DFT results

Crystal  Symmetry  Theory  CIELAB lightness L*  CIE 1976 a* coordinate  CIE 1976 b* coordinate  Metric chroma C*ab
rhombohedral ScLaSb2  R-3m  r2SCAN+rVV10  70  2  -1  2
BaSrAu2In2  P-3m1  DFT (r2SCAN)  82  -3  8  9